With WC, we obtain for Sc3Sb2Se (space group P-3m1) a volume of 23 Å³ per atom.

With HSE06, we obtain for Sr$_{2}$CdAs$_{2}$ (space group Cmc2$_{1}$, No. 36) a formation energy of -1.1 eV per atom.

Calculations on HfCuSi$_{2}$ (space group P4/nmm, No. 129) (-1.2% biaxial strain in the (001) plane) with HSE06 yield a volume of 15 Å³ per atom.

Calculations on YTeBr (space group Pmmn, No. 59) (+2% biaxial strain in the (001) plane) with PET-MAD-S 1.6+D3(BJ) (machine-learned potential) yield a lowest optical phonon at the zone centre (negative if imaginary) of 46.21 cm⁻¹.

Calculations on Mg$_{4}$CuZn (space group I422, No. 97) with HSE06 (remark: doubtful) yield a density of states within about 0.2 eV of the Fermi level of 0.263 states/eV per atom.

With r2SCAN, we obtain for KCo2P2 (space group I4/mmm) a lowest optical phonon at the zone centre (negative if imaginary) of 115.6 cm⁻¹.

Calculations on ZnCd$_{3}$STe$_{3}$ (space group R3m, No. 160) with HSE06 yield an electron effective mass of 0.13 electron masses.

With r2SCAN+D3(BJ)-ATM, we obtain for NbOBr$_{2}$ (space group C2, No. 5) a formation energy of -1.9 eV per atom.